DFT results

Task: estimate the r2SCAN meta-GGA result for Tl4AcNp3O12 [Im-3m].
Answer: energy separation to the next valence band of the same spin 0.39 eV